| Formula | Symmetry | Case | Method | Remark | Result |
|---|---|---|---|---|---|
| gaseous AsMe2Ph | - | name: dimethyl(phenyl)arsine | G0W0@ωB97X-D3(BJ)//ωB97X-D3(BJ) | not checked against measurements | vertical ionization energy from occupied level 15 (counted from the HOMO, degenerate levels as one) 22.1 eV; vertical ionization energy from occupied level 16 (counted from the HOMO, degenerate levels as one) 22.8 eV; vertical ionization energy from occupied level 17 (counted from the HOMO, degenerate levels as one) 23.5 eV; vertical ionization energy from occupied level 18 (counted from the HOMO, degenerate levels as one) 23.7 eV; vertical ionization energy from occupied level 19 (counted from the HOMO, degenerate levels as one) 26.3 eV |
| baddeleyite (zirconia) | - | Ca_Zr, charge -1, spin 1/2, about C1 symmetry, nucleus: Zr with 7 O at 2.05 to 2.26 Å, 4.77 Å from the atom with the most spin | hybrid DFT (HSE06) | this charge is never the stable one; the isotropic part is numerically unsure by about 3 MHz; the isotropic part lacks core polarization | zirconium-91 principal hyperfine coupling (smallest in magnitude) -0.36 MHz; intermediate-magnitude principal value of the ⁹¹Zr hyperfine tensor -0.39 MHz; zirconium-91 principal hyperfine coupling (largest in magnitude) -2.98 MHz |
| θ-alumina | - | Mg_Al–Ga_Al, charge 0, spin 1/2, on the Al site with 4 O at a mean 1.77 Å and the Al site with 6 O at a mean 1.93 Å, about C1 symmetry, nucleus: Ga with 4 O at 1.82 to 1.84 Å, part of the defect, 4.23 Å from the atom with the most spin | DD-PBE0 on HSE06 geometries | HSE06, which gave the structure, may spread the hole too far; the isotropic part lacks core polarization | Fermi contact term for ⁶⁹Ga -2.12 MHz; ⁶⁹Ga anisotropic hyperfine parameter b (A∥ = a + 2b) 0.22 MHz |
| RuSi | Pm-3m | Be migration by the vacancy mechanism, on Ru's site, paired with a vacancy of Ru, rich limits set by the pure elements or spontaneous vacancies, ignoring other compounds | PBEsol on r²SCAN geometries | the same calculation in r2SCAN missed its lab check; an upper bound; diffusion in real samples may be far faster | Ru-rich activation energy for diffusion via equilibrium vacancies 4.76 eV; Si-rich activation energy for diffusion via equilibrium vacancies 3.84 eV |
| reaction Ru(C6H6)(chd)* → Ru(chd)* + C6H6* on Al/Ru-terminated RuAl(110) | - | chd: 1,3-cyclohexadiene | harmonic transition-state theory on RPBE//rev-vdW-DF2 | the path may rise further; only an estimate, as no saddle converged; the reactant is unbound in this method, so this means little | log10 of the forward rate constant in s⁻¹ at 200 °C -6.4; log10 of the forward rate constant in s⁻¹ at 300 °C -3.3; log10 of the forward rate constant in s⁻¹ at 400 °C -1.1 |
| second intermediate in the aqueous cleavage of the Si-Si bond of SiH2(NH2)-SiH3 (a cluster model of silicon-rich nitride) by water | - | 3 further explicit waters, in pure water, associative path; at this point: with the bond broken and a new group on the center | B3LYP-D4/C-PCM | - | Si–Si(leaving group) distance 4.149 Å; interatomic distance between Si and O in the new bond 1.618 Å; new bond–leaving group bond angle 44 deg |
| a-In–Ga–Zn–O with cation ratio In:Ga:Zn = 3:1:1 | - | Ga atom (bonded to 4 O; 3.56 Å from the defect) at an O vacancy holding one H (charge -1; as H on metal; the missing O was bonded to 4 In; nearest metals In at 2.2 Å, In at 2.3 Å, In at 2.5 Å, In at 2.6 Å and Ga at 3.5 Å) | LAK on r²SCAN geometries | such values missed their lab check; a learned potential made the glass; it may ionize in a larger cell; metals trap two of the electrons, and in HSE06 such forms are almost never as stable as charge +1; the sign means little, as η is near 1 | ⁷¹Ga C_Q 24.9 MHz |
| reaction Al(EtCp)(CH3)2* → Al(EtCp)(CH3)* + CH3* on Al-terminated Ni2Al3(10-11) | - | - | harmonic transition-state theory on optB88-vdW//rev-vdW-DF2 | the same calculation in rev-vdW-DF2 missed its lab check on barriers; the saddle has no imaginary mode on a rigid slab; the saddle is mainly another motion than the bond's breaking; further bonds break past the saddle | log10 of the reactive sticking coefficient at 300 °C 0.0 |